Calculated properties

r2SCAN+rVV10 predicts that the reaction C4H9S* + H2 → BuSH + H* at a full inhibitor layer of butanethiol (bound by BuSH → C4H9S* + ½ H2; 6.1 per nm²) on bare Cu(111) (1.48 nm² cell) has a d$_{TS}$(H–S) of the bond formed in the reaction of 1.64 angstrom, a H-H separation in the transition state, bond broken in the reaction of 1.09 angstrom, a smallest of the 3 scissile sulfur–copper bond distances at the transition state of 2.29 angstrom, a longest sulfur–copper distance in the transition state among the 3 such bonds broken in the reaction of 2.96 angstrom, a lower limit of the transition-state imaginary frequency of 1047 1/cm and a ZPE(TS) − ZPE(separated reactants) of 0.02 eV. r2SCAN on HSE06 geometries gives carbon at an interstitial site in alpha-Al$_2$O$_3$ (R$\bar{3}$c) (charge +1, spin 1/2, about C1 symmetry, nucleus: O with 1 C at 1.37 Å and 3 Al at 1.85 to 2.02 Å, 1.37 Å from the atom with the most spin) (remark: this charge is never the stable one) an electric quadrupole interaction constant eQV_zz/h of O-17 of -5.80 MHz and a spin density integrated over the atom's Voronoi cell of 0.071 electrons. rev-vdW-DF2//r2SCAN+rVV10 predicts that the reaction HfCl4 → HfCl3* + Cl* at a full inhibitor layer of butanethiol (bound by BuSH → C4H9S* + ½ H2; 5.7 per nm²), less one molecule per cell, on bare Ru(0001) slab (1.57 nm² supercell) (remark: not checked against measurements; the top may be a constrained point on the way into the layer) has a transition-state level, with the zero of energy at the separated reactants of 0.35 eV and an inhibitor-induced shift in transition-state energy (inhibited minus uninhibited surface, each at its best site) of 2.68 eV. HSE06 on r2SCAN+rVV10 geometries gives wurtzite Al$_{0.75}$Sc$_{0.25}$N with 4.17% B on the cation sublattice (unstressed, one Al$_{34}$Sc$_{12}$B$_2$N$_{48}$ SQS, uniform polarity inversion across the flat-layer hexagonal state) (remark: not checked against measurements) an energy barrier for polarization reversal of 126.6 meV per formula unit. RPBE on r2SCAN geometries predicts that slip by 1/3[$\bar{1}$2$\bar{1}$0] on the (10$\bar{1}$0) plane in Hf (P6$_3$/mmc) (biaxially compressed by 2% in the plane) (remark: not checked against measurements) has a γ$_{us}$ (normal relaxation only) of 258 mJ/m². r2SCAN gives Zn at the coincidence interface of Cu(111) with Ta-terminated trigonal Ta2N(0001) (one solute atom per 0.72 nm², matched at 13:9 surface cells, rotated by 13.9°, Ta2N strained by -1.2% and -1.2%) (remark: this method missed its lab check; an idealized interface, with no sites tried inside the Ta2N; the conductor would break within itself first) a change in ideal work of separation per segregant atom, Rice-Wang thermodynamic model, segregant on the Ta$_2$N fracture surface (negative if embrittling) of 0.04 eV and a change in interfacial work of separation ΔW$_{sep}$ per area, solute on the Ta$_2$N side after fracture of 0.01 J/m². HSE06 predicts that wurtzite Ga$_{0.75}$Sc$_{0.25}$N with 2.08% Y on the cation sublattice (stress-free, Ga$_{35}$Sc$_{12}$YN$_{48}$ SQS supercell, one configuration, monodomain) (remark: not checked against measurements) has an elastic stiffness constant C$_{11}$ of 299 GPa, an elastic stiffness constant C$_{12}$ of 137 GPa, an elastic stiffness constant C$_{13}$ of 118 GPa, an elastic stiffness constant C$_{33}$ of 262 GPa and an elastic stiffness constant C$_{44}$ of 82 GPa. LDA on r2SCAN+rVV10 geometries gives the TiN/Al$_{0.67}$Sc$_{0.33}$N/TiN stack in short circuit ((0001)-oriented wurtzite film, Ti-terminated (111) electrodes) (8 cation planes thick, ordered alloy with zigzag chains of the rarer cation, at +2% biaxial strain, rock-salt TiN strained to fit the film, abrupt single-domain model) (remark: the same calculation in r2SCAN+rVV10 missed its lab check; a band edge may be pinned at the Fermi level; includes any change in the interface's bonding) a change in the interfacial barrier E$_C$ − E$_F$ on ferroelectric switching (P away from minus toward the electrode) of -0.90 eV. RPBE predicts that Ir ad-cluster of 3 atoms on Rh(111) (prior to any reaction with the substrate) (remark: the same calculation in r2SCAN+rVV10 missed its lab check) has an energy of the heaped or upright form less the flat-lying form of 0.94 eV. HSE06 predicts that the complex formed by a vacancy on the oxygen sublattice and hydrogen at an interstitial site in hafnon (HfSiO$_4$) (charge 0, spin 1/2, about Cs symmetry, nucleus: Si with 4 O at 1.62 Å, 7.27 Å from the atom with the most spin) (remark: this charge is never the stable one; the isotropic part lacks core polarization) has a weakest principal silicon-29 hyperfine coupling of -13.8 MHz, a ²⁹Si hyperfine parameter A$_2$ (principal values ordered by magnitude) of -13.8 MHz and a ²⁹Si A-tensor eigenvalue of greatest magnitude of -16.1 MHz. ωB97M-V/SMD//B3LYP-D4 with 12 explicit outer waters and a learned potential's vibrations predicts that the aqueous conversion of [Hf(H3SiO4)2(OH)2(H2O)2] (octahedral, singlet, ligand bound by 2 O, protonated at O ×6) to [Hf(H3SiO4)2(OH)2(H2O)3] (pentagonal bipyramidal, singlet, ligand bound by 2 O, protonated at O ×6) (balanced by liquid water; ligand, in any protonation state: silicate) (remark: not checked against measurements; unsure by about 10 kJ/mol) has a standard Gibbs free energy change at 25 °C of 5.0 kJ/mol. TASK gives an O vacancy near the interface of a HfO$_2$ and SiO$_2$ bilayer on Si(110), HfO$_2$ outermost (interface 2: first SiO$_2$/HfO$_2$ interface, depth in amorphous HfO$_2$: 0.9 Å, nearest neighbors of site: 3 Hf) (remark: one site in one model; shallow levels aren't counted; a lower structure may be missing) a most stable defect charge state with the Fermi energy at the top of the silicon valence band of 2 e and a stable charge q with the Fermi energy at the bottom of the Si conduction band of 0.00 e. r2SCAN+rVV10 predicts that single Nb adatom on a free-standing h-BN monolayer containing a single B vacancy (as adsorbed, periodic sheet model with 71 atoms) has a top filled electronic level, measured from the vacuum level on the side where the atom sits of -3.64 eV and a LUMO level, with the atom-side vacuum level as zero of -2.88 eV. rev-vdW-DF2 gives the reaction SiCH3* → CH3* + Si* on Si-terminated tetragonal WSi2(112) (remark: this method missed its lab check) an activation energy from the adsorbed reactant of 1.08 eV. PBEsol gives interstitial In in monoclinic ZrO2 (P21/c) (in the lowest form on its migration path) (remark: a rival form or path lies close; not checked against measurements) a minimum principal component of the elastic dipole tensor, charge state +3, Fermi level at the valence band maximum (positive for expansion) of 4.1 eV, a middle of the three eigenvalues of the elastic dipole P, charge state q = +3, Fermi level pinned at the VBM, P > 0 for expansion of 17.1 eV and an elastic dipole tensor, max. principal value (q = +3, E$_F$ at VBM, > 0 for expansion) of 26.3 eV. PBE0-D3(BJ)//ωB97X-D3(BJ) predicts that the gas-phase dissociative ionization e⁻ + MoCl(NCMe) → MoCl + MeCN⁺ + 2 e⁻ (NCMe: acetonitrile) (remark: not checked against measurements; a ground state's spin is unsure) has a thermodynamic energy threshold E$_{thr}$ at 0 K of 13.27 eV.